The (202̄3) surface of AcBeSi (P6₃/mmc, No. 194) was studied in r²SCAN, where its surface formation energy equals 1.1 J m-2.
CdZnGeSe4 (I-4) was studied in TASK, where its computed bandgap equals 2.3 eV.
Within r2SCAN+U, CrTaO₄ (P2/m, No. 10) is found to have a ΔHf of -2.8 eV/atom.
Cs₃AgZnGaSb₃ (P2₁/m, No. 11) (spin-unpolarized) was studied in HSE06+D3, where its computed lowest direct bandgap equals 1.11 eV and its density ρ equals 5.28 g cm⁻³.
Pd₂AuCd (P4/mmm, No. 123) was studied in r²SCAN, where its r2SCAN square-wire resistivity ρ (w = 8 nm, T = 300 K) equals 17.5 μΩ cm.
K2NiF6 (P-3m1) was studied in r²SCAN, where its computed bandgap equals 2.3 eV.
Cu₃Zn₅Al₃ (R3m, No. 160) was studied in r²SCAN, where its cell volume per atom equals 14 Å³/atom.
CaNiIn₂ (Cmcm, No. 63) was studied in r²SCAN, where its width of the photon-energy range with indefinite permittivity equals 0.00 eV, its CIELAB chroma equals 3, its CIELAB L* equals 77, its a* value equals -1, its colour coordinate b* equals -3 and its lowest plasma energy Ep over electric-field directions equals 3.68 eV.